Computed values

r²SCAN+rVV10 predicts that LiSrSb (P6_3/mmc, No. 194) (remark: without LO-TO splitting) has a maximum zone-center phonon frequency (no LO-TO splitting) of 371 1/cm.